[HSE06 on r2SCAN geometries] amorphous InGaZnO4 (cooled at 3 K/ps), O atom (neighbours Zn at 1.90 Å (which has 3 O), In at 2.19 Å (5 O), Zn at 2.22 Å (5 O), In at 2.25 Å (6 O); 3.28 Å from the defect) at an O vacancy (charge +1; the missing O was bonded to 2 In, 1 Ga and 1 Zn; nearest metals Zn at 1.8 Å, In at 2.0 Å, Ga at 2.1 Å, In at 3.1 Å and Ga at 3.6 Å) (remark: not checked against measurements; a learned potential made the glass; it may ionize in a larger cell; this form is never the stable one in HSE06): isotropic ¹⁷O hyperfine coupling = -37.9 MHz, principal ¹⁷O hyperfine value (smallest in size) = -30.5 MHz, principal ¹⁷O hyperfine value (middle in size) = -31.0 MHz, principal ¹⁷O hyperfine value (largest in size) = -52.2 MHz
[LAK on r2SCAN geometries] amorphous Ga2O3, O atom (neighbours Ga at 1.83 Å (which has 3 O), Ga at 1.88 Å (5 O), Ga at 1.98 Å (5 O); 2.91 Å from the defect) at an O vacancy (charge +1; the missing O was bonded to 3 Ga; nearest metals Ga at 1.9 Å, Ga at 2.2 Å, Ga at 2.6 Å, Ga at 2.7 Å and Ga at 2.9 Å) (remark: not checked against measurements; a learned potential made the glass; this form is never the stable one in HSE06): isotropic ¹⁷O hyperfine coupling = -41.0 MHz, principal ¹⁷O hyperfine value (smallest in size) = -28.3 MHz, principal ¹⁷O hyperfine value (middle in size) = -29.0 MHz, principal ¹⁷O hyperfine value (largest in size) = -65.7 MHz
[r2SCAN meta-GGA] amorphous gallium-zinc oxide (1:1 Ga:Zn), O atom (neighbours Ga at 1.81 Å (which has 4 O), Ga at 1.84 Å (3 O), Zn at 2.03 Å (5 O); 3.06 Å from the defect) at an O vacancy holding one H (charge 0; as H on metal; the missing O was bonded to 2 Ga and 1 Zn; nearest metals Ga at 1.8 Å, Ga at 2.0 Å, Zn at 2.4 Å, Ga at 3.6 Å and Ga at 3.7 Å) (remark: not checked against measurements; a learned potential made the glass; this form is never the stable one in HSE06): isotropic ¹⁷O hyperfine coupling = -42.3 MHz, principal ¹⁷O hyperfine value (smallest in size) = -30.7 MHz, principal ¹⁷O hyperfine value (middle in size) = -30.8 MHz, principal ¹⁷O hyperfine value (largest in size) = -65.3 MHz